Q: What does PBEsol give for intermetallic WCu5 (#155)?
A: The calculated band gap is 0.00 eV.